With r2SCAN, we obtain for a Zn atom (bonded to 4 O; 3.41 Å from the defect) at an O vacancy with one H 3.4 Å away (charge -1; as H on metal; the missing O was bonded to 3 In and 1 Zn; the metals nearest to the vacant site are In at 1.7 Å, In at 2.0 Å, In at 2.4 Å, In at 2.5 Å and Zn at 3.7 Å) in a-In-Zn-O (cation ratio In:Zn = 5:1) (remark: such values missed their lab check; a learned potential made the glass; the structure isn't a minimum in HSE06; it may ionize in a larger cell; metals trap two of the electrons, and in HSE06 such forms are almost never as stable as charge +1) a ⁶⁷Zn C_Q of 22.8 MHz and an asymmetry parameter of the nuclear quadrupole interaction of 0.83.

Calculations on (In, H) co-doped anatase TiO2 (1 In_Ti + 1 H_i in 16 f.u.) (zero-stress geometry in Pm, lowest-energy atomic arrangement found, directions of the perfect anatase cell, taking a ≤ b) with LDA (remark: the same calculation in PBEsol on the r2SCAN+rVV10 structure missed its lab check) yield an optical dielectric constant ε_opt (E ∥ a) of 6.71, a b-axis optical permittivity of 6.37 and an ε∞ (E ∥ c) of 6.04.

With transition-state theory on r2SCAN+rVV10, we obtain for a single zinc adatom supported on monolayer PtSe2 in the 1T phase (remark: this method missed its lab check on barriers; only a scale, as the barrier is under 3 kT) a per-path rate constant for hopping in the lowest-barrier direction at 250 °C of 4.6e+11 s⁻¹ and a per-path rate constant for hopping in the lowest-barrier direction at 400 °C of 8e+11 s⁻¹.

Calculations on the loss of H2O from Cr(CO)5(OH2) to give Cr(CO)5 in the gas phase with ωB97M-V//ωB97X-D3(BJ) (remark: not checked against measurements) yield a bond strength (BDE, 0 K) of 0.72 eV.

Calculations on one Ir adatom at the triangular-microfaceted B step of the Hf(0001) surface with r2SCAN+rVV10 (remark: the adatom is metastable, as it's lower once it enters or rearranges the surface; the slab's magnetism may be an artefact) yield an adatom energy at the step bottom relative to the terrace of -0.828 eV.

Calculations on a Ga vacancy near the interface of Al2SiO5 on GaN(0001) (3.5 Å into the GaN from interface 1, the Ga face, (0001), of GaN against Al2SiO5) with TASK (remark: one site in one model; a metastable level in HSE06; includes a wider rearrangement of the stack; the same calculation in HSE06 missed its lab check) yield a thermodynamic charge transition level ε(+1/0) referenced to the GaN valence band maximum of 1.46 eV.

With RPBE//r2SCAN+rVV10, we obtain for the reaction O-ZrCl3* + H2O → O-ZrCl2(OH)* + HCl (co-reactant's ligand exchange; following O-H* + ZrCl4 → O-ZrCl3* + HCl; the grafted Zr is bonded to one O and one OH of the surface) on OH-terminated amorphous HfO2 (6.7 OH nm⁻²) (1.19 nm² supercell) (remark: r2SCAN+rVV10 missed its lab check on barriers; a higher saddle may lie on the way; one patch of a glass that a learned potential made; the barrier may be largely the molecule's release from another site; the saddle may be that of another motion) an E(TS) − E(adsorbed reactants) of 0.90 eV, a TS energy relative to isolated reactants of 0.51 eV, a reverse barrier height measured from the adsorbed product state of 0.13 eV and an effective activation barrier E_eff (maximum height of any state above any preceding state, desorption included) of 0.90 eV.

Calculations on La on Zr's site next to a vacancy of O in ZrSiO4 (I41/amd) (charge -2, spin 1/2, about Cs symmetry, nucleus: O with 1 Si at 1.69 Å and 2 Zr at 2.11 to 2.32 Å, 2.32 Å from the atom with the most spin) with HSE06 yield a net p-electron spin within the atom's projector augmented-wave sphere of -0.005 electrons.

With rev-vdW-DF2, we obtain for an ordered monolayer of the amine C6H7N (R-NH2 → RNH2*, R = phenyl) on pristine Ir(111) (5.24 × 10¹⁴ molecules/cm², 2 per cell) (remark: this kind of calculation missed its lab check; not every molecule is bonded to the surface) a height of the monolayer's topmost atom above that of the uncoated surface, excluding hydrogen atoms of 6.3 Å.

With LAK on r2SCAN geometries, we obtain for a Ga atom (bonded to 4 O; to 5 O without the defect; 2.34 Å from the defect) at an O vacancy holding one H (charge -1; as H on metal; the missing O was bonded to 2 In and 2 Ga; nearest metals In at 1.8 Å, Ga at 2.0 Å, In at 2.1 Å, Ga at 2.5 Å and Ga at 3.7 Å) in a-In-Ga-O (cation ratio In:Ga = 1:2) (remark: such values missed their lab check; a learned potential made the glass; metals trap two of the electrons, and in HSE06 such forms are almost never as stable as charge +1) a ⁷¹Ga quadrupole coupling constant (C_Q) of 21.8 MHz.

Calculations on Bi on Ti's site in TiC (Fm-3m) with RPBE on r2SCAN geometries (remark: not checked against measurements) yield a Bi impurity formation energy, referenced to bulk Bi and bulk Ti of 9.34 eV.

With LAK ΔSCF on r2SCAN geometries, we obtain for a Ga atom (with a share of the trapped electrons; neighbours O at 1.85, 1.93 and 1.94 Å; nearest metal Zn at 2.40 Å; 1.7 Å from the defect) at an O vacancy holding one H (charge -1; as H on metal; the missing O was bonded to 1 In, 1 Ga and 1 Zn; nearest metals Ga at 1.7 Å, Zn at 1.7 Å, In at 2.4 Å, Ga at 2.6 Å and In at 2.9 Å) in amorphous InGaZnO4 (remark: not checked against measurements; a learned potential made the glass; it may ionize in a larger cell; metals trap two of the electrons, and in HSE06 such forms are almost never as stable as charge +1; without the cell's charged background, about 0.2 eV higher per unit of positive charge) a Ga 2p binding energy relative to the average for gallium in the defect-free film of -1.21 eV.

Calculations on a C atom (bonded to H, 2 C and Pt, and to W of the surface) of intact adsorbed Pt(MeCp)Me3 on pristine W(110) (coverage 0.88 × 10¹⁴ cm⁻²) with r2SCAN+rVV10 (remark: partly dissociated, with a bond stretched by over 18%; at best metastable, as a reacted form is lower) yield a bond distance R(C–H) of 1.09 Å, a C-C bond length (min) of 1.51 Å, a length of the longest carbon–carbon bond of 1.55 Å, a bond distance R(C–Pt) of 2.21 Å, a length of the C-W bond to the substrate of 2.34 Å and a z − z(top heavy atom of the adsorbate-free surface) of 2.4 Å.

Calculations on substitutional Sn on the P site in GaP (gallium phosphide) (charge state -1) with r2SCAN + T-matrix (remark: not checked against measurements; the defect's scattering is probably a little low; a charged defect's resonance can depend on the cell's size) yield a frequency of the lowest phonon-scattering resonance, sharp or broad, determined from scattering phase shifts of 2.3 THz.

With DD-PBE0 on HSE06 geometries, we obtain for the complex formed by substitutional Li on the Ga site and substitutional Cl on the O site in monoclinic gallium(III) oxide (charge 0, spin 1/2, on the Ga site with 4 O at a mean 1.84 Å and the O site with 3 Ga at a mean 1.91 Å, about C1 symmetry, nucleus: Ga with 6 O at 1.92 to 2.08 Å, 2.0 Å from the atom with the most spin) (remark: the isotropic part lacks core polarization) an A_iso(⁶⁹Ga) of -55.7 MHz and a dipolar hyperfine coupling T(⁶⁹Ga) (A∥ = A_iso + 2T) of -0.40 MHz.

With harmonic transition-state theory on r2SCAN+rVV10//rev-vdW-DF2, we obtain for Me-amd ligand loss from AlH(Me-amd)* to give AlH* and Me-amd* on the (0001) surface of cobalt (Me-amd: N,N'-dimethylacetamidinate) (remark: the same calculation in rev-vdW-DF2 missed its lab check on barriers) a log₁₀ of the forward rate constant kf (s⁻¹) at 200 °C of 0.0, a log₁₀ of the forward rate constant kf (s⁻¹) at 300 °C of 1.7, a log₁₀ of the forward rate constant kf (s⁻¹) at 400 °C of 2.9 and a log₁₀(k_−1/s⁻¹), reverse step, per site with θ = 1 for each reacting adsorbate, T = 300 °C of 9.7.

Calculations on a Ga atom (bonded to 4 O; 3.91 Å from the defect) at interstitial H (charge +1; as a hydroxyl; nearest metals Zn at 2.2 Å, Zn at 2.4 Å, In at 2.6 Å, Zn at 2.6 Å and Ga at 2.9 Å) in amorphous In-Ga-Zn oxide (In:Ga:Zn = 1:3:2) with r2SCAN (remark: not checked against measurements; a learned potential made the glass; without the cell's charged background, about 0.2 eV higher per unit of positive charge; with the core hole its sign may differ) yield an initial-state gallium 1s core-electron binding energy minus its mean value in the film without defects of 0.27 eV and an initial-state Ga 1s core-level binding energy shift relative to the same atom in the defect-free structure of 0.05 eV.

With r2SCAN with a full core hole, we obtain for an O atom (neighbours Ga at 1.90 Å (which has 4 O), Zn at 1.94 Å (4 O), Ga at 2.06 Å (5 O), In at 2.41 Å (5 O)) in amorphous 1:1:2 indium-gallium-zinc oxide (quenched sample no. 8, free of defects, convolved with a 1 eV broadening function, energies calibrated on the observed peak of ZnO) (remark: such values missed their lab check; a learned potential made the glass) an O K-edge XANES onset energy at σ = 0.25 Mb of 532.44 eV, an O K-edge XAS centroid (528–548 eV) of 538.41 eV, a photon energy of the 1st of 3 absorption maxima at the oxygen K edge of 535.5 eV, an O K-edge NEXAFS peak energy (2nd peak out of 3) of 538.0 eV and an O K-edge absorption peak energy (3rd of 3 peaks) of 545.4 eV.

With transition-state theory on r2SCAN+rVV10, we obtain for the etch step COF2(g) → COF (on 1 S) + F (on 1 Zn) (COF2 breaking its C-F bond) on zinc-blende-structure ZnS(110), clean (1.22 nm² surface cell) (remark: not checked against measurements; a lower path may exist) a log10 r (r in s⁻¹ per free site) from the gas phase at 1 Torr, 25 °C of -5.9, a log10 r (r in s⁻¹ per free site) from the gas phase at 1 Torr, 250 °C of -3.0, a log10 r (r in s⁻¹ per free site) from the gas phase at 1 Torr, 600 °C of -1.2, a log10 k (k in s⁻¹) at 25 °C, starting from the adsorbed state of -3.6, a log10 k (k in s⁻¹) at 250 °C, starting from the adsorbed state of 3.0 and a log10 k (k in s⁻¹) at 600 °C, starting from the adsorbed state of 6.6.

With HSE06, we obtain for F on O's site next to Y on Ge's site in α-quartz GeO2 (P3121) (charge +1, spin 1/2, about C1 symmetry, nucleus: Ge with 4 O at 1.73 to 1.74 Å, 4.41 Å from the atom with the most spin) (remark: the isotropic part lacks core polarization) a germanium-73 hyperfine tensor eigenvalue closest to zero of 0.74 MHz, a ⁷³Ge hyperfine principal value A2 (ordered by magnitude) of 0.79 MHz and a ⁷³Ge principal hyperfine coupling constant (largest in magnitude) of 0.80 MHz.

Calculations on an In atom (bonded to 5 O; 2.40 Å from the defect) at an O vacancy (charge +2; the missing O was bonded to 2 In, 1 Ga and 1 Zn; nearest metals In at 2.0 Å, Zn at 2.0 Å, In at 2.4 Å, Ga at 2.6 Å and Ga at 3.6 Å) in amorphous 2:3:1 indium-gallium-zinc oxide with LAK on r2SCAN geometries (remark: such values missed their lab check, which had only other elements; a learned potential made the glass) yield a QCC C_Q for In-115 of 337 MHz.

Calculations on Rh(cyclo[C(CH2)CHCHCHCH]) adsorbed on Rh(211) precovered with 5.6 O per nm² (1.07 nm² cell) with r2SCAN+rVV10//rev-vdW-DF2 (remark: the same calculation in rev-vdW-DF2 missed its lab check on clean surfaces; the search may have missed a lower arrangement of the layer; the slab's lower magnetic state isn't used) yield a formation energy referenced to solid Rh and gas-phase CH4 and H2 of 5.58 eV.

With LAK + Landauer transport, we obtain for N at the Σ9 (114)[1-10] symmetric tilt grain boundary in fcc Cu (interstitial, 0.92 solute atoms per nm²) (remark: the same calculation in r2SCAN missed its lab check on pure metals' clean boundaries; a lower structure may exist; may not be converged) an increase in resistance-area product over the clean boundary of 0.137 fΩ m², a specific resistance of 0.259 fΩ m², an average electron reflection coefficient of 22.7 % and a Landauer conductance per unit area of 0.8735 ×10¹⁵ S/m².

Calculations on a Ga atom (neighbours O at 1.80, 1.85 and 1.86 Å; H at 1.58 Å; nearest metal Zn at 2.98 Å; 1.58 Å from the defect) at an O vacancy with one H 2.4 Å away (charge -1; as H on metal; the missing O was bonded to 3 Ga; the metals nearest to the vacant site are Ga at 1.4 Å, Zn at 2.0 Å, Ga at 2.3 Å, Zn at 3.0 Å and Ga at 3.2 Å) in amorphous 1:2:1 indium-gallium-zinc oxide with r2SCAN (remark: such values missed their lab check; a learned potential made the glass; metals trap two of the electrons, and in HSE06 such forms are almost never as stable as charge +1) yield a ⁷¹Ga quadrupole coupling constant (C_Q) of 9.6 MHz and an asymmetry parameter of the nuclear quadrupole interaction of 0.74.